DFT results

We ran DFT (r2SCAN) on O vacancy with 2 added F atoms near the amorphous SiO2/amorphous InGaZnO4 interface (depth in a-InGaZnO4 = 0.7 Å, relative to interface 2) (remark: one site in one model; a lower structure may be missing; not checked against measurements) and found that its −ΔE for the capture of 2 free F atoms, E_F at the VBM of a-InGaZnO4 is 6.24 eV, its total energy gain from adding 2 free F atoms, with the Fermi level in the middle of the gap of amorphous InGaZnO4 is 7.75 eV and its energy required to remove 2 F as free atoms, with E_F at the CBM of amorphous InGaZnO4 is 9.26 eV.